Simulation summary

Li₅La₂Y (space group P4/mmm, no. 123) was studied in DFT (r2SCAN), where its volume equals 27 Å³/atom. Within DFT (r2SCAN), pseudowollastonite-type BaGeO₃ is found to have a mean electron effective mass of 0.47 m_e.